Al₅Fe₂Ti (space group I4/mmm, No. 139), Al-site Cd (Cd_Al) (13-fold site), 1 out of 20 | DFT-r2SCAN | D(E) averaged from about 0.4 eV below to about 0.4 eV above E_F 0.464 states/eV per atom | degree of spin polarisation around E_F -42.45 % | total spin moment m_s of the cell 17.94 μ_B | max. atomic spin moment m_s 2.562 μ_B
C₂NbTa (space group R-3m, No. 166) | LAK | D(E) averaged from about 0.4 eV below to about 0.4 eV above E_F 0.322 states/eV per atom
TiNb2Pt (space group P42/mmc), Sc substituting for Ti, 1 in 8 | GAM | D(E) averaged from about 0.4 eV below to about 0.4 eV above E_F 0.953 states/eV per atom
As₂BiSr₅ (space group I4/mcm, No. 140) | HISS | D(E) averaged from about 0.4 eV below to about 0.4 eV above E_F 0.270 states/eV per atom
CoFe₂Ge (space group F-43m, No. 216), Co-site Be (Be_Co), 1 out of 8 | DFT-r2SCAN | D(E) averaged from about 0.4 eV below to about 0.4 eV above E_F 0.546 states/eV per atom | degree of spin polarisation around E_F -26.46 % | max. atomic spin moment m_s 2.888 μ_B
Al₄InIr₅ (space group P4/mmm, No. 123), In-site Tl (Tl_In), 1 out of 4 | TM | D(E) averaged from about 0.4 eV below to about 0.4 eV above E_F 0.224 states/eV per atom
CoRh7Al8 (space group I4/mmm), close pair | HISS | D(E) averaged from about 0.4 eV below to about 0.4 eV above E_F 0.185 states/eV per atom
Hf2ZrIr9 (space group P4/mmm) | r2SCAN+D3(BJ)+SOC | D(E) averaged from about 0.4 eV below to about 0.4 eV above E_F 0.696 states/eV per atom